LiNi3AlO5 (Cm), (40-3) surface
functional: r²SCAN
surface formation energy: 1.1 J/m2

tantalum heminitride (Ta2N) (No. 164)
functional: r²SCAN
ΔE_f: -0.9 eV per atom
experiment: Ta2N (phase not stated): formation enthalpy = -270.9 kJ/mol (298 K)

LaPd2Al2 (P4/nmm), (112) surface
functional: r²SCAN
work function Φ: 3.7 eV

Ca4Bi2O (No. 139)
functional: r2SCAN+rVV10
B_0: 51 GPa

CsY2CuSe4 (No. 63)
functional: an optimally tuned hybrid (PBE-based)
tuned short-range exact-exchange admixture: 38.8 %
WF spread Ω for the orbital used to tune the hybrid: 2.74 Å²

Li6Si2O7 (P-421m)
functional: HSE06
calculated energy band gap: 6.7 eV

magnesium nitride chloride (Mg2NCl) (No. 166)
functional: r²SCAN
B_0: 89 GPa

Nb3S4 (P63/m), (11-20) surface
functional: r²SCAN
surface formation energy: 0.9 J/m2

NaTa3N5 (No. 63)
functional: PBEsol+DMFT at 600 K
percentage of magnetic-ion-derived states at the poorer edge of the DMFT gap E_g, reported as 0 if E_g is zero or set by a wide band: 0.00 %

NbCo2Ni (No. 166)
functional: r²SCAN
remark: the magnetic order is undecided
maximum local magnetic moment: 0.74 Bohr magnetons
J_s: 0.23 T
abs((N_↑ − N_↓)/(N_↑ + N_↓)) at E_F: 59 %
FM stabilisation energy against the most favourable competing order: 2 meV per magnetic atom

HgZn2Te2Se (310) surface (No. 36)
functional: r2SCAN+rVV10
surface formation energy: 0.4 J/m2

CsLi2(OH)3 (P21/m)
functional: HSE06
ΔE_f: -1.5 eV per atom

VTcOF5·4H2O (P21), element: V
functional: PBEsol+U+V (U and V by linear response)
highest PBEsol+U+V on-site magnetic moment: 1.45 Bohr magnetons

Hf3AlC (Cmcm)
functional: r²SCAN
rigidity modulus: 109 GPa
Young's modulus: 264 GPa

Ag2CdSiS4 (010) surface (No. 31)
functional: r2SCAN+rVV10
ionisation energy: 5.7 eV

HfV2O6 (Pbcn), gap: HSE06, wavelength: 589, thickness: 500
functional: an independent-particle absorption spectrum (r2SCAN+U, shifted to HSE06's gap)
calculated offset of the absorption edge above E_g: 0.21 eV
refractive index at a wavelength of 589 nm: 2.61
Δn at 589 nm: 0.326